Relaxed structures from a DFT study of interstitial H near the interface of Al2O3 on cation-terminated In0.5Ga0.5As(001)

They can include metastable forms and reference structures, such as a clean host or a free molecule. Learned potentials proposed many of the starting structures, and made any amorphous part.

A periodic cell (Al58As48Ga28H3In28O98, charge -1), relaxed in r2SCAN:
263
Lattice="11.849 0 0 0 11.7451 0 0.4268 0.5867 31.418" pbc="T T T"
In 0.477 0.112 0.036
Ga 9.124 3.129 0.074
O 7.854 10.539 0.144
Ga 2.686 3.291 0.24
In 11.456 6.585 0.255
In 6.153 0.048 0.484
Ga 8.988 9.246 0.834
Ga 2.931 9.157 0.858
As 4.41 4.732 1.518
As 7.68 1.807 1.655
As 10.278 4.703 1.658
As 7.55 7.436 1.738
As 1.7 1.646 1.827
As 1.567 7.455 1.829
As 10.562 10.762 1.869
As 4.44 10.613 2.024
In 0.075 3.21 3.109
In 5.95 3.259 3.072
Ga 9.048 0.353 3.215
Ga 3.133 6.075 3.185
Ga 8.906 6.062 3.238
In 6.029 8.942 3.276
In 0.098 9.107 3.305
Ga 3.023 0.334 3.4
As 1.714 4.628 4.631
As 7.659 10.53 4.621
As 4.485 1.791 4.718
As 10.335 1.831 4.71
As 7.546 4.619 4.696
As 4.36 7.584 4.736
As 10.318 7.564 4.674
As 1.701 10.534 4.797
In 6.06 0.237 6.129
In 0.12 6.119 6.113
Ga 8.982 9.069 6.128
In 11.91 0.305 6.163
Ga 3.063 3.212 6.155
Ga 8.948 3.218 6.182
In 6.002 6.128 6.171
Ga 3.052 9.073 6.228
As 7.614 1.721 7.644
As 1.693 1.752 7.629
As 4.406 4.668 7.645
As 10.347 4.681 7.616
As 1.673 7.593 7.645
As 7.606 7.626 7.618
As 10.327 10.543 7.614
As 4.443 10.554 7.639
Ga 3.058 0.277 9.085
Ga 8.981 0.256 9.101
In 6.015 3.202 9.104
In 11.931 3.207 9.105
Ga 3.048 6.134 9.097
Ga 8.989 6.159 9.069
In 6.014 9.076 9.119
In 11.914 9.076 9.093
As 7.625 4.702 10.546
As 1.666 10.559 10.54
As 4.411 1.742 10.568
As 10.348 1.72 10.578
As 1.666 4.706 10.566
As 4.421 7.575 10.572
As 10.343 7.59 10.576
As 7.62 10.541 10.579
In 6.052 0.309 12.034
Ga 3.036 3.236 11.996
Ga 8.992 3.238 12.008
Ga 3.007 9.049 11.966
Ga 8.967 9.045 12.031
In 11.942 0.258 12.075
In 6.05 6.146 12.076
In 11.942 6.151 12.093
As 4.395 10.512 13.355
As 1.659 1.831 13.481
As 7.629 1.828 13.49
As 4.415 4.663 13.489
As 10.356 4.652 13.547
As 10.32 10.488 13.496
As 7.655 7.594 13.575
As 1.67 7.66 13.552
Ga 3.08 0.287 14.746
Ga 8.991 0.3 14.881
Ga 3.057 6.135 14.937
In 5.989 9.147 14.895
In 5.968 3.206 15.022
In 11.935 3.233 15.106
Ga 9.022 6.081 15.074
In 11.81 9.002 15.079
As 1.618 10.718 16.204
As 4.498 1.479 16.336
As 7.458 10.78 16.293
As 4.508 7.569 16.382
As 10.374 1.59 16.477
As 7.651 4.553 16.531
As 1.769 4.729 16.49
As 10.39 7.444 16.689
Ga 2.917 9.072 17.405
Ga 8.764 9.129 17.482
Ga 3.068 2.923 17.633
In 6.428 6.452 17.811
In 0.429 0.505 18.009
Ga 8.893 2.816 18.005
O 1.532 8.036 18.143
In 6.104 0.413 18.293
In 0.537 6.204 18.344
O 7.391 8.178 18.381
O 1.615 2.145 18.581
O 7.895 1.472 18.899
O 4.334 3.361 18.927
H 9.665 3.714 19.004
O 2.851 10.04 19.079
O 8.769 10.187 19.089
O 3.364 6.04 19.503
O 4.352 0.722 19.577
Al 1.388 9.02 19.586
O 5.764 10.275 19.663
O 0.742 4.628 19.779
Al 4.578 4.857 19.786
O 6.072 5.848 19.795
Al 7.255 9.31 19.759
O 11.541 9.37 19.839
O 11.663 11.802 19.928
Al 1.169 2.958 20.089
Al 10.204 10.671 20.119
Al 4.077 10.812 20.143
O 11.798 6.96 20.459
Al 4.437 2.261 20.576
Al 8.004 1.503 20.742
O 6.312 2.308 20.772
O 11.476 2.528 20.835
O 2.289 8.326 20.938
Al 3.112 6.815 21.005
O 9.574 0.499 21.096
O 2.626 2.92 21.094
O 7.215 8.217 21.187
Al 0.46 5.516 21.265
Al 11.034 8.362 21.324
O 4.745 4.056 21.375
Al 6.224 6.719 21.375
O 9.594 9.537 21.363
O 8.589 3.102 21.496
Al 11.444 0.865 21.629
O 3.218 10.619 21.779
Al 6.728 3.704 21.897
O 7.337 11.967 21.916
Al 10.299 3.289 21.987
O 2.131 5.664 21.988
O 4.571 6.931 21.983
O 4.366 1.16 22.146
O 10.964 4.919 22.267
O 1.284 0.935 22.372
Al 3.09 4.09 22.435
O 6.97 5.456 22.375
O 9.935 7.418 22.453
Al 8.521 8.558 22.489
O 0.375 9.043 22.519
Al 2.189 9.249 22.464
Al 6.001 1.042 22.741
Al 9.01 11.487 22.79
Al 2.905 12.111 22.798
O 10.912 11.409 22.941
O 11.041 2.292 23.252
O 6.432 2.691 23.303
Al 10.324 6.091 23.508
O 1.628 3.752 23.616
O 2.915 8.107 23.633
O 8.602 9.965 23.64
O 4.175 4.762 23.705
Al 1.068 2.057 23.79
Al 3.849 6.572 23.831
O 7.627 7.736 23.836
Al 11.85 10.241 23.795
O 8.901 1.018 24.014
O 1.836 10.344 24.047
H 8.57 3.248 24.131
Al 7.287 6.038 24.084
O 2.847 1.282 24.341
O 9.002 5.437 24.393
O 11.816 6.406 24.431
O 6.295 0.558 24.454
Al 7.509 1.99 24.55
Al 1.218 5.128 24.738
O 5.338 6.866 24.711
Al 10.335 1.685 24.92
Al 2.439 8.998 25.094
Al 8.223 8.984 25.093
O 12.129 1.413 25.225
Al 5.075 4.571 25.22
O 6.808 4.761 25.211
O 11.082 9.611 25.234
O 2.667 5.964 25.26
O 6.402 9.595 25.4
Al 8.586 4.068 25.595
O 9.541 7.678 25.585
Al 11.437 7.811 25.714
O 10.317 3.343 25.808
Al 3.733 1.433 25.876
Al 5.444 8.203 25.879
Al 6.175 11.287 25.879
O 4.641 2.995 25.973
O 7.794 2.483 26.228
O 1.284 8.335 26.22
O 3.766 8.775 26.213
O 9.814 0.523 26.349
O 1.089 4.31 26.318
O 4.629 11.801 26.548
O 8.62 9.747 26.703
Al 10.327 10.524 26.707
Al 0.772 1.045 26.846
O 4.582 5.335 26.879
Al 2.672 5.105 27.019
O 11.175 6.549 27.022
Al 9.4 6.616 26.989
O 2.434 1.48 27.118
Al 11.471 3.667 27.105
O 6.611 7.478 27.06
O 12.154 11.169 27.079
O 8.76 5.001 27.2
O 6.984 11.991 27.318
Al 8.474 1.257 27.401
Al 2.638 8.096 27.589
Al 4.909 3.642 27.731
O 11.627 2.079 27.902
O 1.957 6.453 27.978
Al 7.674 8.825 28.019
Al 5.65 6.311 28.088
O 3.153 3.809 28.217
O 10.856 9.447 28.211
Al 12.141 6.206 28.421
O 8.906 7.441 28.419
O 4.205 7.543 28.388
Al 5.438 12.093 28.376
O 4.948 2.082 28.494
O 6.326 4.589 28.456
O 6.103 9.675 28.482
O 8.955 2.649 28.602
Al 0.388 10.419 28.635
Al 3.117 1.948 28.75
Al 8.085 4.19 28.662
O 11.791 4.501 28.7
O 1.984 9.508 28.702
O 9.235 12.032 28.875
O 3.731 11.885 29.147
Al 10.524 1.462 29.212
Al 10.02 8.447 29.437
Al 5.221 8.527 29.436
O 8.47 9.462 29.528
O 6.205 7.067 29.736
O 11.468 7.174 29.664
O 11.759 11.781 29.722
Al 3.052 10.453 29.765
Al 8.057 11.115 29.788
O 1.779 2.136 29.937
O 6.506 12.001 29.88
Al 0.678 3.532 30.018
O 8.362 4.731 30.407
O 10.943 2.679 30.597
O 4.197 9.347 30.591
H 4.181 3.248 30.713
O 1.52 4.644 31.084
O 10.476 8.778 31.176
O 2.162 10.77 31.253
In 6.986 6.173 31.406

A periodic cell (Al58As48Ga28H3In28O98, charge -1), relaxed in r2SCAN:
263
Lattice="11.849 0 0 0 11.7451 0 0.4268 0.5867 31.418" pbc="T T T"
In 0.471 0.118 0.043
In 6.534 5.61 0.027
Ga 9.119 3.114 0.117
O 7.867 10.57 0.114
Ga 2.665 3.297 0.229
In 11.458 6.58 0.242
In 6.148 0.06 0.443
Ga 8.985 9.262 0.816
Ga 2.929 9.177 0.856
As 4.393 4.73 1.527
As 7.664 1.796 1.673
As 10.281 4.71 1.666
As 7.552 7.459 1.744
As 1.695 1.659 1.827
As 1.565 7.465 1.82
As 10.553 10.77 1.871
As 4.447 10.632 2.012
In 0.073 3.218 3.121
In 5.942 3.264 3.083
Ga 9.039 0.352 3.227
Ga 3.123 6.085 3.187
Ga 8.906 6.074 3.242
In 6.025 8.959 3.279
In 0.095 9.112 3.302
Ga 3.025 0.346 3.396
As 1.709 4.64 4.639
As 7.654 10.537 4.634
As 4.478 1.799 4.726
As 10.329 1.837 4.714
As 7.542 4.631 4.697
As 4.355 7.596 4.734
As 10.317 7.574 4.679
As 1.699 10.544 4.79
In 6.056 0.247 6.139
In 0.116 6.13 6.121
Ga 8.98 9.076 6.137
In 11.91 0.312 6.166
Ga 3.058 3.224 6.163
Ga 8.944 3.229 6.185
In 5.997 6.14 6.173
Ga 3.047 9.085 6.229
As 7.611 1.733 7.649
As 1.688 1.762 7.634
As 4.403 4.68 7.65
As 10.343 4.691 7.622
As 1.671 7.606 7.649
As 7.602 7.635 7.624
As 4.437 10.563 7.645
As 10.325 10.552 7.619
Ga 3.054 0.288 9.092
Ga 8.979 0.268 9.107
In 6.011 3.215 9.112
In 11.927 3.217 9.112
Ga 3.044 6.147 9.102
Ga 8.986 6.169 9.076
In 6.01 9.087 9.126
In 11.911 9.085 9.1
As 1.661 10.571 10.546
As 10.344 1.731 10.585
As 4.408 1.753 10.575
As 1.662 4.718 10.572
As 7.623 4.713 10.553
As 4.418 7.586 10.578
As 10.34 7.6 10.585
As 7.617 10.553 10.584
In 6.051 0.322 12.044
Ga 3.033 3.248 12.003
Ga 8.989 3.25 12.017
Ga 3.004 9.062 11.972
Ga 8.964 9.058 12.038
In 11.939 0.269 12.083
In 6.049 6.159 12.083
In 11.939 6.16 12.105
As 4.392 10.523 13.361
As 1.656 1.842 13.487
As 7.628 1.841 13.501
As 4.415 4.673 13.494
As 10.314 10.503 13.506
As 10.353 4.659 13.559
As 7.653 7.608 13.582
As 1.668 7.673 13.558
Ga 3.08 0.301 14.753
Ga 8.99 0.317 14.897
Ga 3.06 6.15 14.94
In 5.984 9.157 14.904
In 5.966 3.219 15.034
In 11.93 3.235 15.12
Ga 9.013 6.089 15.082
In 11.811 9.021 15.085
As 1.617 10.733 16.212
As 4.499 1.487 16.345
As 7.449 10.797 16.302
As 4.51 7.581 16.394
As 10.375 1.592 16.504
As 7.642 4.573 16.547
As 1.766 4.744 16.482
As 10.375 7.468 16.689
Ga 2.917 9.088 17.412
Ga 8.752 9.152 17.499
Ga 3.061 2.939 17.624
In 6.424 6.473 17.844
In 0.44 0.497 18.043
Ga 8.891 2.839 18.016
O 1.541 8.038 18.14
In 6.103 0.416 18.317
In 0.505 6.232 18.309
O 7.393 8.198 18.406
O 1.606 2.165 18.572
O 7.878 1.513 18.929
O 4.33 3.356 18.928
H 9.664 3.74 19.012
O 2.839 10.051 19.084
O 8.755 10.222 19.096
O 3.389 6.053 19.501
O 4.331 0.715 19.58
Al 1.375 9.008 19.591
O 0.757 4.671 19.744
O 5.767 10.278 19.692
Al 4.583 4.854 19.79
O 6.07 5.856 19.818
Al 7.269 9.319 19.801
O 11.521 9.395 19.78
O 11.666 11.816 19.964
Al 1.145 2.991 20.07
Al 10.199 10.699 20.111
Al 4.072 10.805 20.152
O 11.854 7.038 20.472
Al 4.365 2.252 20.575
Al 8.034 1.498 20.764
O 11.466 2.533 20.811
O 6.278 2.198 20.861
O 2.323 8.356 20.938
Al 3.152 6.851 20.992
O 9.589 0.516 21.126
O 2.588 2.937 21.089
Al 0.532 5.574 21.233
O 7.266 8.199 21.209
Al 11.094 8.459 21.341
O 4.734 4.001 21.357
Al 6.221 6.73 21.421
O 9.598 9.589 21.371
O 8.578 3.108 21.508
Al 11.42 0.893 21.665
O 3.259 10.644 21.805
Al 10.312 3.336 21.942
Al 6.646 3.664 21.895
O 7.356 11.925 21.91
O 2.182 5.694 21.982
O 4.572 7.001 22.001
O 4.318 1.201 22.161
O 11.087 4.913 22.198
O 1.258 0.924 22.404
Al 3.083 4.091 22.45
O 6.754 5.358 22.382
H 8.87 5.868 22.421
O 0.444 9.266 22.422
Al 8.594 8.542 22.518
Al 2.231 9.294 22.463
Al 5.993 1.06 22.62
O 10.186 7.665 22.654
Al 8.974 11.496 22.826
Al 2.889 12.115 22.841
O 10.847 11.488 23.075
O 11.02 2.332 23.244
O 6.508 2.666 23.341
Al 10.287 6.048 23.362
O 1.614 3.764 23.602
O 4.161 4.779 23.693
O 2.86 8.126 23.653
O 8.54 9.96 23.674
Al 1.067 2.08 23.797
Al 7.733 5.836 23.809
Al 3.761 6.57 23.823
O 7.661 7.616 23.812
Al 11.862 10.293 23.815
O 8.82 1.181 23.97
O 1.857 10.398 24.094
O 2.837 1.342 24.349
O 11.785 6.379 24.393
O 6.183 12.19 24.378
O 9.27 5.127 24.504
Al 7.311 1.8 24.623
Al 1.156 5.112 24.73
O 5.151 6.804 24.841
Al 10.333 1.629 24.893
O 6.95 4.833 25.118
Al 8.167 8.897 25.092
Al 2.409 9.02 25.122
O 12.12 1.41 25.217
Al 5.171 4.822 25.187
O 11.068 9.564 25.207
O 2.605 5.935 25.267
O 6.349 9.515 25.391
O 9.483 7.608 25.589
Al 11.41 7.746 25.647
Al 8.593 4.097 25.789
Al 3.755 1.521 25.86
O 4.714 3.081 25.923
O 10.241 3.213 25.881
Al 5.377 8.149 25.93
Al 6.095 11.202 25.85
O 7.798 2.507 26.119
O 1.25 8.315 26.221
O 1.037 4.275 26.306
O 3.725 8.813 26.259
O 9.767 12.201 26.27
O 4.601 11.833 26.528
O 8.586 9.699 26.69
Al 10.3 10.468 26.674
Al 0.782 1.029 26.829
O 4.584 5.367 26.919
Al 2.651 5.101 26.984
O 11.16 6.533 27.015
Al 9.395 6.613 27.03
O 2.433 1.505 27.096
Al 11.448 3.618 27.108
O 6.575 7.475 27.116
O 12.134 11.159 27.064
O 6.966 12.016 27.213
O 8.763 5 27.325
Al 8.481 1.238 27.362
Al 2.601 8.093 27.6
Al 4.899 3.667 27.685
O 11.61 2.032 27.905
O 1.942 6.435 27.978
Al 7.652 8.811 28.024
Al 5.617 6.319 28.147
O 3.135 3.807 28.18
O 10.829 9.44 28.205
Al 5.426 12.112 28.334
O 4.938 2.099 28.446
Al 12.125 6.184 28.41
O 4.175 7.563 28.419
O 6.302 4.595 28.492
O 8.888 7.436 28.451
O 6.09 9.707 28.471
O 8.849 2.618 28.579
Al 12.213 10.406 28.621
Al 3.107 1.967 28.729
O 11.762 4.477 28.693
O 1.959 9.515 28.716
Al 8.038 4.177 28.755
O 9.242 12.006 28.817
O 3.725 11.903 29.133
Al 10.54 1.403 29.221
Al 10.007 8.445 29.441
Al 5.207 8.559 29.437
O 8.45 9.461 29.531
O 11.456 7.16 29.657
O 11.745 11.756 29.735
O 6.179 7.095 29.776
Al 3.036 10.477 29.758
Al 8.057 11.12 29.762
O 6.521 12.032 29.827
O 1.763 2.136 29.924
Al 0.652 3.522 30.014
O 8.335 4.715 30.472
O 10.912 2.658 30.587
O 4.194 9.387 30.591
H 4.158 3.272 30.687
O 1.49 4.64 31.078
O 10.475 8.781 31.172
O 2.162 10.793 31.256

A periodic cell (Al58As48Ga28H3In28O98, charge -1), relaxed in r2SCAN:
263
Lattice="11.849 0 0 0 11.7451 0 0.4268 0.5867 31.418" pbc="T T T"
In 0.409 0.108 0.034
In 6.54 5.525 0.037
Ga 9.093 3.095 0.102
O 7.604 10.357 0.06
Ga 2.622 3.287 0.254
In 11.523 6.474 0.276
In 6.122 0.054 0.442
Ga 8.897 9.177 0.665
Ga 2.915 9.197 0.869
As 4.365 4.704 1.531
As 7.643 1.779 1.662
As 10.251 4.668 1.679
As 7.527 7.397 1.729
As 1.651 1.631 1.825
As 1.575 7.464 1.828
As 10.441 10.723 1.777
As 4.426 10.642 2.034
In 5.91 3.232 3.081
In 11.89 3.185 3.132
Ga 9.014 0.323 3.202
Ga 8.881 6.046 3.24
Ga 3.117 6.08 3.194
In 6.01 8.934 3.243
In 11.87 9.111 3.235
Ga 2.983 0.328 3.403
As 1.687 4.624 4.629
As 7.628 10.513 4.617
As 4.443 1.778 4.729
As 10.298 1.797 4.71
As 7.516 4.6 4.692
As 4.349 7.585 4.732
As 10.293 7.559 4.661
As 1.639 10.513 4.762
In 6.029 0.22 6.124
In 0.091 6.116 6.104
Ga 8.956 9.057 6.122
In 11.882 0.285 6.163
Ga 3.031 3.212 6.159
Ga 8.916 3.198 6.176
In 5.979 6.119 6.167
Ga 3.008 9.066 6.202
As 1.662 1.742 7.625
As 7.582 1.706 7.643
As 4.38 4.665 7.645
As 10.318 4.67 7.605
As 1.646 7.586 7.639
As 7.582 7.615 7.616
As 4.401 10.541 7.626
As 10.297 10.529 7.617
Ga 8.953 0.246 9.1
Ga 3.03 0.27 9.081
In 5.989 3.195 9.102
In 11.903 3.201 9.098
Ga 3.022 6.131 9.093
Ga 8.965 6.148 9.065
In 5.982 9.069 9.106
In 11.889 9.067 9.091
As 7.601 4.694 10.545
As 1.641 10.553 10.54
As 4.386 1.735 10.566
As 10.321 1.714 10.576
As 1.64 4.7 10.562
As 4.396 7.571 10.571
As 10.319 7.58 10.576
As 7.589 10.531 10.574
In 6.03 0.305 12.032
Ga 3.012 3.232 11.992
Ga 8.97 3.233 12.008
Ga 2.986 9.047 11.966
Ga 8.941 9.038 12.027
In 11.919 0.255 12.073
In 6.028 6.143 12.072
In 11.921 6.146 12.092
As 4.375 10.509 13.358
As 1.639 1.827 13.48
As 7.609 1.822 13.491
As 10.337 4.647 13.549
As 4.392 4.66 13.487
As 10.296 10.485 13.494
As 7.633 7.59 13.576
As 1.649 7.656 13.553
Ga 3.062 0.286 14.748
Ga 8.974 0.298 14.884
Ga 3.038 6.132 14.937
In 5.972 9.146 14.898
In 5.949 3.206 15.018
In 11.921 3.232 15.107
Ga 8.999 6.075 15.072
In 11.792 9.005 15.075
As 1.598 10.719 16.208
As 4.482 1.48 16.337
As 7.443 10.778 16.302
As 4.489 7.57 16.386
As 10.361 1.589 16.48
As 7.629 4.555 16.534
As 1.752 4.73 16.494
As 10.366 7.448 16.688
Ga 2.896 9.073 17.408
Ga 8.748 9.134 17.498
Ga 3.06 2.929 17.634
In 6.413 6.463 17.813
In 0.419 0.511 18.016
Ga 8.882 2.822 18.003
O 1.514 8.033 18.151
In 6.092 0.419 18.295
In 0.494 6.212 18.332
O 7.377 8.183 18.401
O 1.61 2.151 18.588
O 7.886 1.478 18.903
O 4.332 3.362 18.929
H 9.656 3.723 18.998
O 2.832 10.042 19.081
O 8.759 10.188 19.109
O 3.39 6.054 19.501
O 4.336 0.726 19.574
Al 1.37 9.017 19.592
O 5.748 10.277 19.674
O 0.748 4.645 19.776
Al 4.589 4.858 19.785
O 6.085 5.848 19.802
Al 7.241 9.319 19.777
O 11.523 9.375 19.85
O 11.659 11.807 19.937
Al 1.167 2.972 20.091
Al 10.196 10.681 20.131
Al 4.06 10.816 20.143
O 11.791 6.976 20.471
Al 4.424 2.262 20.576
Al 8.008 1.499 20.744
O 6.304 2.282 20.79
O 11.473 2.541 20.833
O 2.285 8.332 20.942
Al 3.126 6.83 20.997
O 9.576 0.509 21.102
O 2.627 2.942 21.096
O 7.215 8.227 21.209
Al 0.473 5.533 21.262
Al 11.025 8.376 21.34
O 4.761 4.058 21.372
Al 6.23 6.723 21.38
O 9.587 9.563 21.398
O 8.584 3.108 21.491
Al 11.437 0.878 21.634
O 3.207 10.632 21.779
Al 6.721 3.704 21.891
O 7.341 11.954 21.913
Al 10.297 3.303 21.983
O 2.145 5.683 21.985
O 4.579 6.958 21.989
O 4.353 1.166 22.145
O 10.979 4.93 22.263
O 1.275 0.95 22.372
Al 3.096 4.104 22.441
O 6.99 5.458 22.37
O 9.926 7.427 22.467
Al 8.513 8.566 22.516
O 0.374 9.057 22.527
Al 2.186 9.264 22.463
Al 6 1.057 22.71
Al 9.007 11.475 22.796
Al 2.893 12.123 22.807
O 10.908 11.42 22.954
O 11.03 2.3 23.25
O 6.433 2.697 23.299
Al 10.359 6.101 23.507
O 1.622 3.771 23.614
O 2.915 8.133 23.64
O 4.183 4.8 23.688
O 8.594 9.961 23.676
Al 1.058 2.074 23.79
Al 3.837 6.598 23.811
Al 11.854 10.258 23.803
O 7.616 7.726 23.871
O 8.891 1.014 24.016
O 1.843 10.376 24.045
H 8.553 3.246 24.139
Al 7.377 6.006 24.061
O 2.834 1.334 24.331
O 6.278 0.559 24.427
O 9.055 5.409 24.387
O 11.841 6.43 24.425
Al 7.496 1.985 24.545
Al 1.217 5.133 24.744
O 5.285 6.847 24.775
Al 10.326 1.671 24.922
Al 2.454 9.036 25.099
Al 8.227 8.978 25.134
O 12.12 1.412 25.222
Al 5.076 4.726 25.233
O 6.829 4.799 25.222
O 11.091 9.612 25.236
O 2.673 5.96 25.263
O 6.398 9.611 25.443
Al 8.589 4.044 25.607
O 9.558 7.659 25.601
Al 11.465 7.828 25.729
O 10.312 3.324 25.808
Al 3.708 1.54 25.864
Al 5.452 8.204 25.908
Al 6.124 11.314 25.857
O 4.604 3.119 25.97
O 7.776 2.464 26.228
O 1.312 8.36 26.225
O 3.786 8.83 26.216
O 1.072 4.333 26.33
O 9.801 0.502 26.358
O 4.598 11.895 26.529
O 8.655 9.715 26.745
Al 10.349 10.512 26.722
Al 0.756 1.067 26.853
O 4.585 5.432 26.934
Al 2.673 5.148 27.008
O 11.229 6.541 27.015
Al 9.46 6.574 26.991
O 2.406 1.563 27.107
Al 11.456 3.659 27.112
O 6.639 7.536 27.121
O 12.165 11.182 27.078
O 8.786 4.975 27.203
O 6.931 11.981 27.308
Al 8.443 1.224 27.409
Al 2.674 8.159 27.61
Al 4.889 3.736 27.729
O 11.584 2.069 27.913
O 2.016 6.501 27.987
Al 5.67 6.367 28.142
Al 7.828 8.745 28.088
O 3.128 3.879 28.223
O 10.945 9.382 28.176
Al 12.202 6.192 28.41
O 4.277 7.695 28.407
Al 5.395 12.244 28.351
O 4.905 2.185 28.484
O 6.339 4.63 28.457
O 8.998 7.363 28.453
O 8.936 2.627 28.598
Al 0.412 10.425 28.631
Al 3.075 2.032 28.744
Al 8.086 4.18 28.672
O 11.782 4.503 28.697
O 2.02 9.556 28.707
O 6.411 9.71 28.78
O 9.12 11.987 28.886
O 3.709 11.951 29.115
Al 10.44 1.418 29.206
Al 10.159 8.387 29.456
Al 5.309 8.579 29.531
O 8.691 9.42 29.561
O 11.574 7.149 29.676
Al 7.832 10.958 29.661
O 11.711 11.766 29.709
O 6.2 7.058 29.8
Al 3.072 10.516 29.772
O 6.439 12.123 29.836
O 1.738 2.158 29.935
Al 0.613 3.526 30.031
O 8.344 4.698 30.424
O 10.894 2.653 30.598
O 4.231 9.431 30.609
H 4.111 3.275 30.7
O 1.45 4.657 31.096
O 10.553 8.69 31.22
O 2.159 10.812 31.247
